crystal & system & method & remark & proportion of the band due to the named motion [%] \\
\hline
a-SiO$_{2}$ (4.1 OH/nm²) & band of the rock of CH3 bonded to Si (mixed with the antisymmetric Si-C stretch of CH3 bonded to Si; the 3rd highest in wavenumber of 3 such; one mode per cell) at the reacting site after the step O-H* + SiMe3(NC4H8) → O-SiMe2(NC4H8)* + CH4, 1.5 nm² supercell & r2SCAN+rVV10 & one small patch, and a learned potential made the glass; the product may have lower forms & 60 \\